DFT results

monoclinic ZrO2 (space group P21/c), interstitial Au, with the pure elements as reservoirs / rev-vdW-DF2 with HSE06 band edges (remark: a lower state may be missing; not checked against measurements) / defect formation energy E^f for a mid-gap Fermi level 4.97 eV / lowest-formation-energy charge state at midgap 1 e
tungstenite (tungsten(IV) sulfide) (space group P6₃/mmc), F-on-S substitution, using elemental reference phases for the atomic chemical potentials / rev-vdW-DF2 with HSE06 band edges (remark: not checked against measurements) / defect formation energy E^f for a mid-gap Fermi level 0.02 eV / lowest-formation-energy charge state at midgap 1 e
ZnInGaO4 (space group R3m), Re on Ga's site, with the pure elements as reservoirs / rev-vdW-DF2 with HSE06 band edges (remark: not checked against measurements) / defect formation energy E^f for a mid-gap Fermi level 2.25 eV / lowest-formation-energy charge state at midgap 2 e
alpha-TeO2 (space group P41212), H on O's site, with the pure elements as reservoirs / HSE06 hybrid DFT (remark: not checked against measurements) / defect formation energy E^f for a mid-gap Fermi level 2.44 eV / lowest-formation-energy charge state at midgap 1 e / charge-state +1 formation energy (E_F at the VB maximum) 0.34 eV / charge-state -1 formation energy (E_F at the VB maximum) 6.01 eV